DFT results

r2SCAN on r2SCAN+rVV10 geometries run on hydroxylated anatase TiO2(001) surface (4.7 terminal OH/nm²), N atom (in C5H9N2, which has no bond to the surface; bonded to 3 C; one of 2 alike) of reacted 1,3-dimethylimidazol-2-ylidene (turned into C5H9N2 (with H from the slab, with no bond to the surface)), coverage 0.78 per nm² (remark: the real surface's full reconstruction is left out; other products may be lower) finished: Bader charge of N (ground state) = -1.31 e, Bader charge of N (with the core hole, counting its charge) = -1.19 e, adsorbate's gain of Bader electrons with the core hole (which overstates the charge transfer) = 0.09, range of the initial-state N 1s shifts over the like atoms (highest less lowest) = 0.06 eV
r2SCAN on r2SCAN+rVV10 geometries run on unpassivated germanium (100) in the p(2×2) tilted-dimer structure, N atom (bonded to 2 C and Sn; one of 2 alike) of intact adsorbed Sn(NMe2)4, coverage 0.78 per nm² (remark: at best metastable, as a reacted form is lower) finished: Bader charge of N (ground state) = -1.27 e, range of the initial-state N 1s shifts over the like atoms (highest less lowest) = 0.11 eV
r2SCAN on r2SCAN+rVV10 geometries run on hydroxylated α-cristobalite SiO2(101) (single silanols, 4.9 OH/nm²), N atom (in a molecule with no bond to the surface; bonded to 2 H and C; accepting an H bond from O, donating an H bond to O) of intact adsorbed MeNH2, coverage 0.61 per nm² finished: Bader charge of N (ground state) = -1.20 e, Bader charge of N (with the core hole, counting its charge) = -1.20 e, adsorbate's gain of Bader electrons with the core hole (which overstates the charge transfer) = 0.14
r2SCAN on r2SCAN+rVV10 geometries run on clean GaAs(110), N atom (bonded to 2 C and Sn, and to Ga of the surface) of intact adsorbed Sn(NMe2)4, coverage 0.74 per nm² (remark: partly dissociated, with a bond stretched by over 18%) finished: Bader charge of N (ground state) = -1.26 e, Bader charge of N (with the core hole, counting its charge) = -1.21 e, adsorbate's gain of Bader electrons with the core hole (which overstates the charge transfer) = 0.33
r2SCAN on r2SCAN+rVV10 geometries run on distorted cubic TaN(100) without adsorbates, N atom (in C12H30N4W; bonded to C and W, and to Ta of the surface; one of 2 alike) of reacted W(NtBu)2(NMe2)2 (split into C10H24N3W (on N and Ta) and C2H6N (on Ta)), coverage 0.65 per nm² (remark: the thin slab distorts; the surface is metastable, as it has a lower form; other products may be lower) finished: Bader charge of N (ground state) = -1.31 e, Bader charge of N (with the core hole, counting its charge) = -1.22 e, adsorbate's gain of Bader electrons with the core hole (which overstates the charge transfer) = 0.78
DFT (r2SCAN) run on GaN, As–Zn defect pair (As_{N}–Zn_{Ga}), charge +1 (remark: the ground state's spin is unsure) finished: Bader charge of N (mean over 3 atoms 2.4 Å from the defect's centre) = -1.53 e, Bader charge of Ga (mean over 3 atoms 2.9 Å from the defect's centre) = 1.43 e, Bader charge of N (one atom 3.2 Å from the defect's centre) = -1.60 e, Bader charge of Ga (mean over 3 atoms 3.3 Å from the defect's centre) = 1.63 e, Bader charge of Ga (mean over 2 atoms 3.6 Å from the defect's centre) = 1.61 e, Bader charge of Ga (mean over 2 atoms 3.8 Å from the defect's centre) = 1.60 e
r2SCAN on r2SCAN+rVV10 geometries run on HfO2(-111) (monoclinic, hydroxylated, 2.3 terminal OH + 2.3 bridging OH + 2.3 H2O per nm²), N atom (in C6H18N3Sn; bonded to 2 C and Sn; accepting an H bond from O) of the adsorbed product of the step O-H* + Sn(NMe2)4 → O-Sn(NMe2)3* + HNMe2, coverage 0.76 per nm² (remark: the product may have lower forms) finished: Bader charge of N (ground state) = -1.28 e, Bader charge of N (with the core hole, counting its charge) = -1.20 e, adsorbate's gain of Bader electrons with the core hole (which overstates the charge transfer) = 0.22
r2SCAN on r2SCAN+rVV10 geometries run on pristine monoclinic ZrO2(-111), N atom (bonded to H, C and Si, and to Zr of the surface) of intact adsorbed SiH2(NHtBu)2, coverage 0.75 per nm² finished: Bader charge of N (ground state) = -1.56 e, Bader charge of N (with the core hole, counting its charge) = -1.38 e, adsorbate's gain of Bader electrons with the core hole (which overstates the charge transfer) = 0.21
r2SCAN on r2SCAN+rVV10 geometries run on hydroxyl-covered (0001) face of alpha-Al2O3 bearing 15.3 bridged OH groups per square nanometre, N atom (in a molecule with no bond to the surface; bonded to 2 C and Ta; N-C 1.44 to 1.45 Å, N-Ta 2.03 Å; one of 4 alike) of intact adsorbed Ta(NMe2)5, coverage 0.73 per nm² finished: Bader charge of N (ground state) = -1.26 e, Bader charge of N (with the core hole, counting its charge) = -1.20 e, adsorbate's gain of Bader electrons with the core hole (which overstates the charge transfer) = 0.05, range of the initial-state N 1s shifts over the like atoms (highest less lowest) = 0.20 eV
DFT (r2SCAN) run on h-BN, B–Be defect pair (B_{N}–Be_{B}), at the measured lattice, charge +3, atom: N with 4 B at 1.54 to 1.58 Å, 1.5 Å from the defect finished: Bader charge of N (ground state) = -2.25 e, change in the Bader charge of N (from the perfect crystal) = -0.03 e
DFT (r2SCAN) run on Nb (space group Im-3m), interstitial N, 108-site supercell finished: Bader charge of N = -1.71 e, shortest N-Nb distance = 2.04 Å, coordination number of N = 6, relaxation volume = 7.1 Å³, lowest principal value of the elastic dipole tensor = 5.5 eV, middle principal value of the elastic dipole tensor = 5.5 eV
r2SCAN on r2SCAN+rVV10 geometries run on bare Pd(111), N atom (bonded to 2 C and Hf, and to Pd of the surface; one of 2 alike) of intact adsorbed Hf(NMe2)4, coverage 0.95 per nm² finished: Bader charge of N (ground state) = -1.13 e, Bader charge of N (with the core hole, counting its charge) = -1.16 e, adsorbate's gain of Bader electrons with the core hole (which overstates the charge transfer) = 0.71
r2SCAN on r2SCAN+rVV10 geometries run on bare AlN(10-10), surface N atom (bonded to 3 Al, and to W of the adsorbate; 0.1 Å above the adsorbate-free surface's top heavy atom; one of 2 alike) beside reacted W(NtBu)2(NMe2)2 (split into C10H24N3W (on Al and N) and C2H6N (on Al)), coverage 0.59 per nm² (remark: other products may be lower) finished: Bader charge of N (ground state) = -2.12 e, Bader charge of N (with the core hole, counting its charge) = -1.64 e, range of the initial-state N 1s shifts over the like atoms (highest less lowest) = 0.07 eV
r2SCAN on r2SCAN+rVV10 geometries run on bare NiAl(110), N atom (in a molecule with no bond to the surface; bonded to 2 C and Ta; N-C 1.45 Å, N-Ta 1.97 Å) of intact adsorbed Ta(NMe2)5, coverage 1.08 per nm² finished: Bader charge of N (ground state) = -1.30 e
r2SCAN on r2SCAN+rVV10 geometries run on clean In0.5Ga0.5As(110), N atom (bonded to 2 C and Si, and to In of the surface) of intact adsorbed SiMe2(NMe2)2, coverage 0.69 per nm² (remark: the alloy is an ordered stand-in) finished: Bader charge of N (ground state) = -1.45 e, Bader charge of N (with the core hole, counting its charge) = -1.31 e, adsorbate's gain of Bader electrons with the core hole (which overstates the charge transfer) = 0.22
DFT (r2SCAN) run on TiN(001)/a-Ta2O5/TiN(001) MIM structure with 5.2 added oxygen atoms per nm², added N atom (bonded to 1 Ti at 1.77 Å and 1 Ta at 1.88 Å with an angle of 169°; 2.0 Å into the amorphous Ta2O5 from the electrode's outer plane) at N on O's site (2.0 Å into the amorphous Ta2O5 from the electrode's outer plane) in a stack (remark: one small model of the interface) finished: Bader charge of N (ground state) = -1.30 e, gain of electrons on the atom with a core hole (in the bands within about 1 eV of the Fermi level) = 0.00
r2SCAN on r2SCAN+rVV10 geometries run on (111)-oriented TiN with one NH on every N site of the next growth layer, surface N atom (bonded to H and 3 Ti, and to Ti of the adsorbate; level with the adsorbate-free surface's top heavy atom; one of 2 alike) beside the adsorbed product of the step N-Ti(NEtMe)3* + NH3 → N-Ti(NH2)(NEtMe)2* + HNEtMe (earlier: Ti(NEtMe)4 binds at N-H and loses NEtMe as HNEtMe), coverage 1.08 per nm² (remark: an idealized termination; the product may have lower forms) finished: Bader charge of N (ground state) = -1.54 e, Bader charge of N (with the core hole, counting its charge) = -1.39 e, range of the initial-state N 1s shifts over the like atoms (highest less lowest) = 0.14 eV
DFT (r2SCAN) run on beta-Ga2O3, N–Li defect pair (N_{O}–Li_{i}), charge 0, on the O site with 4 Ga at 1.87 to 2.07 Å, atom: N with 4 Ga at 1.86 to 1.98 Å, part of the defect finished: Bader charge of N (ground state) = -1.58 e
r2SCAN on r2SCAN+rVV10 geometries run on bare Co(0001), N atom (in C2H5N; bonded to 2 C, and to 2 Co of the surface) of the adsorbed product of the step NMe2* → MeN=CH2* + H* (earlier: NMe2 is adsorbed alone), coverage 1.19 per nm² (remark: the product may have lower forms) finished: Bader charge of N (ground state) = -1.20 e, Bader charge of N (with the core hole, counting its charge) = -1.20 e, adsorbate's gain of Bader electrons with the core hole (which overstates the charge transfer) = 0.82
DFT (r2SCAN) run on amorphous HfO2 sandwiched between TiN(001) electrodes, N atom (bonded to 4 Ti at 1.98 to 2.09 Å; 2.2 Å from the defect's centre; in the electrode's outer plane) at a Ti vacancy (in the electrode's outer plane) in a stack (remark: one small model of the interface; the stack has a lower, rebuilt form) finished: Bader charge of N (ground state) = -1.54 e
r2SCAN on r2SCAN+rVV10 geometries run on bare Si(111), with adatoms and rest atoms (2×2), N atom (bonded to 2 C and Si, and to Si of the surface) of intact adsorbed SiMe3(NMe2), coverage 0.65 per nm² (remark: the real surface's full reconstruction is left out) finished: Bader charge of N (ground state) = -1.61 e, Bader charge of N (with the core hole, counting its charge) = -1.39 e, adsorbate's gain of Bader electrons with the core hole (which overstates the charge transfer) = 0.20
DFT (r2SCAN) run on beta-Si3N4, Hf–Mg defect pair (Hf_{Si}–Mg_{Si}), charge -2 finished: Bader charge of N (one atom 3.3 Å from the defect's centre) = -2.17 e, Bader charge of Si (mean over 2 atoms 3.4 Å from the defect's centre) = 3.09 e, Bader charge of Si (one atom 3.8 Å from the defect's centre) = 3.08 e, Bader charge of Si (mean over 2 atoms 4.3 Å from the defect's centre) = 3.08 e
r2SCAN on r2SCAN+rVV10 geometries run on bare C54-TiSi2(001), N atom (bonded to 2 C and Ta) of intact adsorbed Ta(NtBu)(NEt2)3, coverage 0.64 per nm² (remark: the thin slab distorts; the surface is metastable, as it has a lower form; partly dissociated, with a bond stretched by over 18%; at best metastable, as a reacted form is lower; a bond of the surface opens; a charge-transfer final state, so the main line may lie higher) finished: Bader charge of N (with the core hole, counting its charge) = -1.16 e, adsorbate's gain of Bader electrons with the core hole (which overstates the charge transfer) = 0.75
r2SCAN on r2SCAN+rVV10 geometries run on am-InGaZnO4 with a surface OH concentration of 6.9 per nm², N atom (in C12H33HfN4; bonded to 2 C and Hf, and to Ga of the surface) of reacted Hf(NEtMe)4 (turned into C12H33HfN4 (with H from the slab, on Ga and O)), coverage 0.43 per nm² (remark: one small patch, and a learned potential made the glass; the surface is metastable, as it has a lower form; other products may be lower) finished: Bader charge of N (ground state) = -1.25 e, Bader charge of N (with the core hole, counting its charge) = -1.19 e, adsorbate's gain of Bader electrons with the core hole (which overstates the charge transfer) = 0.25